Calculated properties

TiN (space group Fm-3m), adsorbed atomic Cl on the (100) surface, unreconstructed, with the step along [010], on the vicinal (501) surface with terraces 10.5 Å wide, one Cl per 8.4 Å of step, with Cl in the terrace's middle, bonded to 1 Ti of the terrace / PBEsol / height above the unrelaxed terrace (the lower of its 2 distinct values): 2.42 Å / height above the unrelaxed terrace (the higher of its 2 distinct values): 2.45 Å / shortest Cl-Ti distance: 2.36 Å